First-principles data

Crystal, Case, Method, Remark, Log10 of the uptake rate on F-covered TiN over that on SiO2 (150 °C), Log10 of the uptake rate on F-covered TiN over that on SiO2 (250 °C), Log10 of the uptake rate on F-covered TiN over that on SiO2 (350 °C)
"TiN(111), with a full layer of F in the places of the next N versus amorphous SiO2 with 4.1 OH per nm²", "initial uptake of Mo(CO)6 with no inhibitor, precursor at 10 Pa", transition-state theory on r2SCAN+rVV10 (no better than guessing on published processes), "this method missed its lab check on sticking probabilities; first steps on ideal surfaces, not a film's selectivity; one patch of a glass that a learned potential made; the slab has a lower form; this approach missed its lab check on selectivity; uptake on F-covered TiN may be too low", -7.8, -6.0, -4.8